Calculated properties

Calculations on interstitial H in a stack of orthorhombic Hf0.5Zr0.5O2 between TiN(111) electrodes with 5.6 more O per nm² (separation of 2.2 Å from the electrode's top atomic plane facing interface 2, areal concentration 6.3×10¹³ cm⁻²) with HSE06 (remark: one site in one model; run without spin; only its sign was checked against measurements) yield a ΔΦB,n (> 0 when the effective work function increases) of 0.11 eV.
Calculations on the post-abstraction complex for RhCl₃ + SiH₃ → RhCl₂ + SiH₃Cl (gas phase) (multiplicity = 2) with r2SCAN-D4//ωB97X-D3(BJ) (remark: not checked against measurements; a ground state's spin is unsure) yield a relative enthalpy at 298 K (vs. separated reactants) of -309.7 kJ mol⁻¹.
Calculations on Mo(CO)6 adsorbed on a full inhibitor layer of benzenethiol (bound by PhSH → C6H5* + S* + ½ H2; 2.0 per nm²), less one molecule per cell, on clean Mo(110) surface (slab cell with a surface area of 1.54 nm²) with r2SCAN+rVV10 (remark: the adsorbed molecule has taken so much charge that it has all but reacted) yield a d(C_ads–Mo_surf), shortest of 2.09 Å, a vertical distance of the precursor's Mo above the undisturbed layer's highest heavy atom of 0.2 Å and a net molecular charge in the adsorbed state (Bader partitioning) of -3.28 e.
With r2SCAN + T-matrix and Boltzmann transport, we obtain for a Si-for-Ga substitution in zinc-blende GaP (F-43m) (q = +1, defect density 1×10²⁰ cm⁻³, without phonon-carrier scattering) (remark: this method missed its lab check on dopants that give free carriers; the defect's scattering is probably a little low) a mode-averaged phonon-defect scattering rate at ν = 0.5 THz of 0.0040 ns⁻¹, a mode-averaged phonon-defect scattering rate at ν = 1 THz of 0.071 ns⁻¹, a mode-averaged phonon-defect scattering rate at ν = 1.5 THz of 0.42 ns⁻¹, a mode-averaged phonon-defect scattering rate at ν = 2 THz of 1.8 ns⁻¹ and a mode-averaged phonon-defect scattering rate at ν = 3 THz of 18 ns⁻¹.
Calculations on the recoil ejection of As from the surface of bare GaAs(110) slab (kick 25° from the outward normal at a random open azimuth to the As atom, which has 3 As-Ga bonds to the surface and is outermost, 1.35 nm² cell at 0 K) with r2SCAN molecular dynamics (remark: not checked against measurements) yield a residual outward Ek of escaped As (est., E_recoil = 9.215 eV) of 0.51 eV.
With a mean-field microkinetic model on rev-vdW-DF2 (worse than guessing on published processes), we obtain for the thermal ALD cycle TiCl₄ → purge → AlH(CH₃)₂ → purge for Al₃Ti on the Al-terminated (110) surface of Al₃Ti (doses: 10 Pa for 2 s then 100 Pa for 10 s, with 5 s purges) (remark: this model missed its lab check; saturation is unsure, as dense layers rebuild the surface; the cycles deposit an excess of the co-reactant's metal, with solid C favoured; the co-reactant alone keeps depositing its own metal) a net growth per cycle (GPC) of Al at 400 °C of 1.8e+06 atoms/nm² and a net growth per cycle (GPC) of Ti at 400 °C of 0.00 atoms/nm².
With r2SCAN+rVV10, we obtain for an unsupported 7-cation-layer ZrO₂ (100) slab cleaved from the antipolar Pbca phase (hkl relative to a 10.1 Å × 5.3 Å × 5.1 Å cell, unpassivated) (remark: not checked against measurements) a γ_surf (mean of both faces) of 2.19 J m-2, an energy with respect to the bulk monoclinic (P21/c) phase of 542.6 meV per cation, a ΔE_bulk of the parent phase relative to the m-phase (P21/c) of 21.0 meV per cation and an absolute vacuum-level difference between the two surfaces of 0.12 eV.
With RPBE//r2SCAN+rVV10, we obtain for the reaction H(g) → H(surface) on rearranged form of bare C54-TiSi2(001), after adsorbing 23.0 H per nm² (A = 1.57 nm² per surface cell) (remark: not checked against measurements; a rebuilt layer, which a real surface needn't reach) an integral reaction energy at this coverage, averaged from zero coverage of -2.27 eV.
Calculations on a free-standing 0.37 nm thick (101) film of tetragonal Mo₂N (I4₁/amd) (atomic layers: 6, termination: Mo on Mo/N (both surfaces), as-cut outer layer spacing: 0.94 Å, temperature: 300 K, current direction: [1-1-1]) with RPBE on rescaled r2SCAN geometries (remark: not checked against measurements) yield a Sharvin conductance per unit width with EF shifted by -0.2 eV of 4.88 G₀/nm, a Sharvin conductance per unit width with EF shifted by -0.1 eV of 4.90 G₀/nm, a Sharvin conductance per unit width with EF shifted by +0.1 eV of 4.35 G₀/nm and a Sharvin conductance per unit width with EF shifted by +0.2 eV of 4.07 G₀/nm.
Calculations on Si–O bond cleavage in Si(OSiH₃)F₂-OSiH₃ (a cluster model of SiO₂) by H₂PO₄⁻ in aqueous solution (3 additional explicit H₂O, etchant at 1 mol L⁻¹, associative reaction path) with ωB97M-V/SMD//B3LYP-D4 (remark: this method missed its lab check; the change with temperature is unreliable) yield an activation free energy at 80 °C (largest rise from the reactants or any earlier minimum) of 50.3 kJ mol⁻¹, a log10 k (Eyring, per bond, k in s⁻¹, 80 °C, 1 M etchant) of 5.4, an activation free energy at 160 °C (largest rise from the reactants or any earlier minimum) of 67.4 kJ mol⁻¹ and a log10 k (Eyring, per bond, k in s⁻¹, 160 °C, 1 M etchant) of 4.8.
Calculations on a Ga atom (neighbours O at 1.82, 1.86 and 1.93 Å; H at 1.55 Å; nearest metal Ga at 3.20 Å; 1.55 Å from the defect) at an O vacancy holding one H (charge -1; as H on metal; the missing O was bonded to 2 Ga and 1 Zn; nearest metals Zn at 1.2 Å, Ga at 1.8 Å, Ga at 2.2 Å, Zn at 3.1 Å and Zn at 3.6 Å) in amorphous In-Ga-Zn oxide (In:Ga:Zn = 1:3:2) with r2SCAN ΔSCF (remark: not checked against measurements; a learned potential made the glass; metals trap two of the electrons, and in HSE06 such forms are almost never as stable as charge +1; includes a lasting rearrangement of the glass; without the cell's charged background, about 0.2 eV higher per unit of positive charge) yield a Ga 2p core-level shift (CLS) from the mean Ga binding energy in the pristine film of -0.38 eV.
Calculations on a pair of neutral Pd and Bi atoms in vacuum (most stable electronic state found within the spin-unrestricted approach) with scalar-relativistic r2SCAN yield a ⟨S²⟩ value at R = 0.4 Å of 0.76, a ⟨S²⟩ value at R = 0.45 Å of 0.75, a ⟨S²⟩ value at R = 0.5 Å of 0.75, a ⟨S²⟩ value at R = 0.6 Å of 1.76, a ⟨S²⟩ value at R = 0.7 Å of 0.76 and a ⟨S²⟩ value at R = 0.8 Å of 0.75.
Calculations on SiI3OH adsorbed on Si-terminated tetragonal MoSi2(112) with RPBE//rev-vdW-DF2 (remark: the same calculation in rev-vdW-DF2 missed its lab check) yield an energy of adsorption (negative = exothermic) of 0.12 eV and an E_f (vs. H₂O(g), SiH₄(g), HI(g), H₂(g)) of -2.30 eV.
With a collision-limit estimate on ωB97M-V//PBE0-D3(BJ), we obtain for the gas-phase reaction SnH2(thf) → SnH2 + THF (thf: tetrahydrofuran) (remark: not checked against measurements) an upper-limit estimate of log10(k∞ / s⁻¹) at T = 200 °C of 8.9, an upper-limit estimate of log10(k∞ / s⁻¹) at T = 300 °C of 10.3 and an upper-limit estimate of log10(k∞ / s⁻¹) at T = 400 °C of 11.2.
Calculations on (benzene)(1,3-cyclohexadiene)ruthenium adsorbed on a full inhibitor layer of bis(dimethylamino)dimethylsilane (bound by SiMe2(NMe2)2 + H* → SiC4H12N* + C2H7N; 2.1 per nm²), less one molecule per cell, on a-SiO₂ with an OH site density of 4.1 sites/nm² (slab cell with a surface area of 1.45 nm²) with ωB97M-V//r2SCAN+rVV10 (remark: not checked against measurements; one patch of a glass that a learned potential made; the reference layer relaxed to a lower form; the slab has a lower form) yield an adsorption energy for molecular (undissociated) adsorption, negative if favourable of -0.94 eV.
With r²SCAN, we obtain for an In atom (bonded to 5 O; 3.74 Å from the defect) at an O vacancy (charge +2; the missing O was bonded to 2 In and 1 Ga; nearest metals In at 2.0 Å, In at 2.4 Å, Ga at 2.6 Å, Ga at 3.0 Å and Ga at 3.4 Å) in amorphous In-Ga-Zn oxide (In:Ga:Zn = 3:2:1) (remark: not checked against measurements; a learned potential made the glass; without the cell's charged background, about 0.2 eV higher per unit of positive charge; with the core hole its sign may differ) an initial-state indium 1s core-electron binding energy minus its mean value in the film without defects of 0.09 eV and a ΔEB(In 1s, initial state) with respect to the same site in the defect-free cell of 0.07 eV.
With PBEsol with spin–orbit coupling + Landauer transport, we obtain for the fcc Rh(111) / fcc Ir(111) junction (listed from the bottom up, strained by up to 0.6%, close-packed rows parallel) (remark: the same calculation in r2SCAN missed its lab check; an idealized interface) a RA of 0.0755 fΩ m², a 1 − T̄ for electrons incident from the lower Rh (T̄ = mean transmission probability) of 19.4 %, a mean electron reflection probability for incidence from the upper Ir of 6.50 % and a Landauer conductance divided by cross-sectional area of 1.717 ×10¹⁵ S/m².
With r²SCAN, we obtain for an In atom (bonded to 4 O; 2.87 Å from the defect) at an O vacancy (charge 0; the missing O was bonded to 2 In and 1 Ga; nearest metals Ga at 1.6 Å, In at 2.0 Å, In at 2.6 Å, In at 2.9 Å and In at 3.7 Å) in amorphous indium-gallium oxide (3:1 In:Ga) (remark: not checked against measurements; a learned potential made the glass; with the core hole its sign may differ) an initial-state indium 1s core-electron binding energy minus its mean value in the film without defects of 0.46 eV and a ΔEB(In 1s, initial state) with respect to the same site in the defect-free cell of -0.09 eV.
With transition-state theory on optB88-vdW//r2SCAN+rVV10, we obtain for the reaction Mo(PhEt)2 → C16H19Mo* + H* (by C-H scission; Mo(PhEt)2 = bis(ethylbenzene)molybdenum) at a full inhibitor layer of butylphosphonic acid (bound by BuPO3H2 → PC4H10O3* + ½ H2; 5.4 per nm²) on clean W(110) surface (surface cell area 1.48 nm², p = 10 Pa) (remark: not checked against measurements; from a constrained structure, not a true saddle; the final products' energy is unknown; with estimated vibrations) a log10 of the net rate per site in s⁻¹ at 150 °C, ignoring competing reactions of -77.6, a log10 of the net rate per site in s⁻¹ at 250 °C, ignoring competing reactions of -63.3 and a log10 of the net rate per site in s⁻¹ at 350 °C, ignoring competing reactions of -53.6.
With r²SCAN, we obtain for a Ta interstitial defect in tetragonal BaTiO₃ (remark: the perfect host is probably unstable at 0 K; a lower state may be missing; the spin is unsure; the guest may have taken a host atom's site) a no. of unpaired e⁻ (charge +5) of 0.0 and a no. of unpaired e⁻ (charge +4) of 1.
Calculations on the reaction HfCp2Me2 → Hf(C5H5)2Me* + Me* (HfCp2Me2 = bis(cyclopentadienyl)dimethylhafnium) on a-Ta₂O₅ with an OH site density of 4.7 sites/nm² (slab cell with a surface area of 1.27 nm²) with optB88-vdW//r2SCAN+rVV10 (remark: not checked against measurements; one patch of a glass that a learned potential made; the slab has a lower form) yield a reaction energy from the separated reactants to the adsorbed products of -1.65 eV.
Calculations on Ta-doped β-Ga₂O₃ (C2/m, 4.17% of Ga sites substituted, 1.6×10²¹ cm⁻³) (neutral dopant in a periodic supercell, site coordinated by 6 O, undoped r2SCAN lattice parameters, without SOC) with LAK on r2SCAN geometries (remark: not checked against measurements) yield an rms electron–defect scattering matrix element of the dopant multiplied by supercell volume Ω, for q = 0.67 Å⁻¹ at 1.21 eV from the conduction band edge of 19 eV Å³.
Calculations on Si:ZrO₂, tetragonal P42/nmc, 6.25% cation-site substitution with 3.12% O-site vacancies that are not charge-compensated (no applied stress, one SQS realization with cell contents Zr₃₀Si₂O₆₂) with r2SCAN+rVV10 yield a unit-cell volume per cation site of 33.13 Å3.
Calculations on fluorinated rutile SnO2(110), with 4.7 terminal F and 4.7 bridging F per nm², after adsorbing 0.8 HF per nm² (1.29 nm² cell) with r2SCAN+rVV10 (remark: sensitive to the slab's thickness) yield a mean net atomic charge (Bader) of added F with 1 H neighbors of -0.76 e and an average F–H distance for added F with 1 bonded H neighbours of 0.939 Å.
Calculations on Si-doped polar orthorhombic HfO₂ (Pca2₁) with Si on 6.25% of cation sites (ε_biax = 0%, (001) film, one Hf₃₀Si₂O₆₄ SQS, monodomain, axes: 1 long, 3 along P (P = 0 in fluorite)) with r²SCAN (remark: not checked against measurements) yield a C11 of 259 GPa, a C22 of 390 GPa, a C33 of 378 GPa, a C23 of 134 GPa, a C13 of 62 GPa and a C12 of 113 GPa.
Calculations on atomic F adsorbed on GaN(0001), with three F for every four top Ga atoms (adsorbate surface density 0.95 × 10¹⁸ m⁻²) with r2SCAN+rVV10 (remark: a self-trapped state could be lower; the gap nearly closes, so it's sensitive to the cell and method; the slab has an unscreened polarization field; a bond of the surface opens) yield an E_def(surface) of 1.23 eV, an interaction energy of adsorbate and substrate frozen in their adsorbed geometries of -4.12 eV, an adsorption energy contribution from nonlocal vdW correlation of -0.15 eV, a ΔZPVE upon adsorption of 0.05 eV and a harmonic wavenumber of the highest-frequency adsorbate mode of 396 1/cm.
With r2SCAN+rVV10//rev-vdW-DF2, we obtain for cyclo[C(C)CCHCHCH] adsorbed on Al/Sc-terminated Al3Sc(111) (remark: the same calculation in rev-vdW-DF2 missed its lab check) an energy of formation from CH₄(g) and H₂(g) of 8.28 eV.
Calculations on MoCl5 adsorbed on a full inhibitor layer of benzotriazole (bound by benzotriazole + OH* → C6H4N3* + H2O; 3.6 per nm²), less one molecule per cell, on a-Al₂O₃ with an OH site density of 7.2 sites/nm² (surface cell area 1.11 nm², p = 10 Pa) with transition-state theory on HSE06-D3(BJ)//r2SCAN+rVV10 (remark: not checked against measurements; one patch of a glass that a learned potential made; the slab has a lower form; with estimated vibrations) yield a base-10 logarithm of the equilibrium fractional coverage of the intact adsorbate at 400 °C, without reactions of -3.6.
Calculations on tetragonal (P42/nmc) ZrO2 with Y on 12.5% of the cation sites and F on 6.25% of the anion sites (stress-free, one quasi-random Zr28Y4O60F4 cell) with PBEsol (remark: the same calculation in r2SCAN+rVV10 missed its lab check) yield an energy relative to the polar orthorhombic Pca2_1 phase of 10.3 meV per formula unit.
Calculations on wurtzite GaN co-doped with Zn (4.17% of cation sites) and Ti (4.17% of cation sites) (no applied stress, one SQS realization with cell contents Ga₄₄Zn₂Ti₂N₄₈) with r²SCAN (remark: the same calculation in r2SCAN+rVV10 missed its lab check) yield an ε∞ (E ⊥ c) of 5.54 and an ε∞ parallel to c of 5.75.
With PBEsol, we obtain for perovskite CaTiO3 with 3 Hf for Ti in 8 formula units (one quasi-random cell, stress-free, space group P1, pseudocubic axes a ≤ b ≤ c) (remark: the same calculation in r2SCAN+rVV10 missed its lab check; the cell is polar, so this may be a frozen ferroelectric's response) a frequency of the soft mode polarized along a of 100 1/cm, a soft phonon frequency for polarization along b of 210 1/cm, a frequency of the soft mode polarized along c of 103 1/cm, a relative contribution of the soft mode to the lattice dielectric constant along a of 0.18, a fractional soft-mode contribution to ε_ion along b of 0.18 and a soft-mode dielectric strength normalised to the sum over all polar phonons (E ∥ c) of 0.24.
Calculations on Ta hopping between interstitial positions in cubic HfN (Fm-3m) with optB86b-vdW on r2SCAN geometries (remark: not checked against measurements) yield a barrier to long-range 3D migration of 1.56 eV and an E_sol of Ta at the highest saddle point (μ_Ta = E_bulk) of 13.10 eV.